r2SCAN gives CuFe2Rh3S8 (space group R3m) a magnetic moment of 0.00 μB/atom.

r2SCAN+U predicts that MnSeO4 (space group Pnma) has a magnetic moment of 0.00 μB/atom.